Computed values

According to r2SCAN meta-GGA, FePSe [Pmn2₁, no. 31] has a dNN(Fe–P) of 2.23 Å and a dNN(P–Se) of 2.36 Å.
According to r2SCAN meta-GGA, Mo12P7 [P-6] has a dNN(Mo–P) of 2.40 Å.
According to r2SCAN meta-GGA, CeYO2Se [Cm] has a dNN(Y–O) of 2.22 Å, a dNN(Ce–O) of 2.34 Å and a dNN(Y–Se) of 2.99 Å.
According to r2SCAN+rVV10, TiCr₂Rb₂Te₆ [C2/m, no. 12] has a dNN(Cr–Te) of 2.75 Å, a dNN(Ti–Te) of 2.78 Å and a dNN(Rb–Te) of 3.60 Å.
At the r2SCAN meta-GGA level, Ni₂ZrHf₂ [P4/mbm, no. 127] shows a NN Ni–Ni separation of 2.58 Å, a dNN(Hf–Ni) of 2.68 Å and a dNN(Zr–Ni) of 2.89 Å.
According to r2SCAN+rVV10, C₁₅H₁₅FN₄O₄ [P-1, no. 2] has a dNN(H–O) of 1.02 Å, a dNN(C–H) of 1.08 Å, a dNN(C–O) of 1.22 Å, a dNN(C–N) of 1.34 Å, a dNN(C–F) of 1.36 Å and a NN C–C separation of 1.38 Å.
According to r2SCAN meta-GGA, CrPdO₄ [Cmcm, no. 63] has a dNN(Cr–O) of 1.62 Å and a dNN(Pd–O) of 2.09 Å.
According to r2SCAN meta-GGA, RuCoMnSb [F-43m, no. 216] has a dNN(Co–Sb) of 2.65 Å, a dNN(Mn–Co) of 2.65 Å and a dNN(Mn–Ru) of 2.65 Å.
According to r2SCAN+U, RbFe(SO4)2 [C2/m] has a dNN(S–O) of 1.45 Å, a dNN(Fe–O) of 1.97 Å and a dNN(Rb–O) of 2.98 Å.
According to r2SCAN meta-GGA, SnPdCoSc [F-43m, no. 216] has a dNN(Co–Sn) of 2.78 Å, a dNN(Sc–Co) of 2.78 Å and a dNN(Sc–Pd) of 2.78 Å.
At the r2SCAN meta-GGA level, SnIr₂Nb₂Ge [Pm, no. 6] shows a dNN(Nb–Ir) of 2.55 Å, a dNN(Ir–Ge) of 2.58 Å and a dNN(Ir–Sn) of 2.65 Å.
According to r2SCAN+rVV10, Sr₃O₅H₄ [P-3m1, no. 164] has a dNN(O–H) of 0.96 Å and a dNN(Sr–O) of 2.50 Å.
At the r2SCAN meta-GGA level, AgMg₁₄Sc [P4/mmm, no. 123] shows a dNN(Mg–Ag) of 2.94 Å, a NN Mg–Mg separation of 3.01 Å and a dNN(Sc–Mg) of 3.10 Å.
At the r2SCAN meta-GGA level, Ti₄ScSe₈ [C2, no. 5] shows a dNN(Ti–Se) of 2.52 Å and a dNN(Sc–Se) of 2.64 Å.
At the r2SCAN+U level, U₃YBa₄O₁₂ [C2/m, no. 12] shows a dNN(U–O) of 2.16 Å, a dNN(Y–O) of 2.27 Å and a dNN(Ba–O) of 2.67 Å.
At the r2SCAN+rVV10 level, Al2SeS2 [C2/m] shows a dNN(Al–S) of 2.22 Å and a dNN(Al–Se) of 2.40 Å.
At the r2SCAN+rVV10 level, C₄H₄N₆O₇ [P-1, no. 2] shows a dNN(C–H) of 1.09 Å, a NN N–N separation of 1.12 Å, a dNN(C–O) of 1.21 Å, a dNN(O–N) of 1.21 Å and a NN C–C separation of 1.50 Å.
According to r2SCAN meta-GGA, InPt₁₂Sb₃ [Fmm2, no. 42] has a dNN(Pt–Sb) of 2.64 Å, a NN Pt–Pt separation of 2.73 Å and a dNN(Pt–In) of 2.81 Å.
According to r2SCAN+rVV10, LaKPo₂ [R-3m, no. 166] has a dNN(La–Po) of 3.31 Å and a dNN(K–Po) of 3.58 Å.
According to r2SCAN+rVV10, CsAgHfCl6 [P-31c] has a dNN(Hf–Cl) of 2.46 Å, a dNN(Ag–Cl) of 2.74 Å and a dNN(Cs–Cl) of 3.42 Å.
At the r2SCAN+rVV10 level, NaAg2PuBr6 [R-3] shows a dNN(Ag–Br) of 2.84 Å, a dNN(Pu–Br) of 2.88 Å and a dNN(Na–Br) of 2.91 Å.
At the r2SCAN+rVV10 level, ScBaSb [I4/mmm, no. 139] shows a dNN(Sc–Sb) of 3.08 Å and a dNN(Ba–Sb) of 3.51 Å.
According to r2SCAN+U, alpha-plutonium sesquioxide has a dNN(Pu–O) of 2.33 Å.
At the r2SCAN+rVV10 level, KRhRuCl6 [P312] shows a dNN(Rh–Cl) of 2.36 Å, a dNN(Ru–Cl) of 2.38 Å and a dNN(K–Cl) of 3.07 Å.